Crystal & Space group & Method & Remark & Result \\
\hline
CaCrBr6 & R-3 & HSE & doubtful: the run may have ended in a false, metastable or unconverged electronic or spin state & D(E) averaged from about 0.2 eV below to about 0.2 eV above EF 0.424 states/eV per atom; spin polarisation near the Fermi level 99.37 %; second-order elastic constant C44 -0.35 GPa \\
Ir4P4Se3S & R3, #146 & HSEsol & - & effective mass of electrons 0.59 m₀ \\